Simulation summary

Crystal & Space group & Case & Functional & ⟨d$_{NN}$⟩ [Å] & Minimum first-shell coordination distance d$_{min}$ of P [Å] & Distance from P to its farthest first-shell neighbor [Å] \\
\hline
tetragonal Ba$_{4}$GeP & P4/mmm & shear strain of +5.4% between the [110] and [001] directions & r2SCAN & 3.344 & 3.334 & 3.410 \\